Sr2Pd5Cu2Sb (P4/mbm) by DFT-r2SCAN → V_zz at the Sr nucleus 3.43 ×10²¹ V/m², (V_xx − V_yy)/V_zz at the Sr site 0.60, modulus of the strontium nuclear quadrupole coupling e²Qq/h 25.3 MHz, position of the highest-frequency peak in the strontium NQR spectrum 4.08 MHz, V_zz at the Cu nucleus -6.10 ×10²¹ V/m², (V_xx − V_yy)/V_zz at the Cu site 0.50
Mn2HfSnO6 (R3) by r2SCAN+U → magnitude of the spin contribution to the manganese magnetic moment in the presence of SOC 4.17 Bohr magnetons